Calculated properties

| crystal | space group | case | functional | remark | single-band carrier concentration at 295 K from the absolute value of the mean R$_H$ [×10²² cm⁻³] | carrier Hall mobility normalised to a mean free path of 1 nm at 295 K [cm² V⁻¹ s⁻¹] |
|---|---|---|---|---|---|---|
| LiMgPdSb | F-43m | r2SCAN structure | PBEsol + Boltzmann transport with a constant mean free path | the same calculation in r2SCAN missed its lab check; the lattice has imaginary phonons at 295 K in one or more functionals | 4.03 | 0.371 |
| tetragonal Al$_2$Ru | #139 | r2SCAN-relaxed structure | PBEsol + Boltzmann transport with a constant mean free path | the same calculation in r2SCAN missed its lab check; its Fermi surface is small, so slight doping could change this greatly; it has a gap, or nearly one, in some functional, so may be no metal | 0.203 | 1.93 |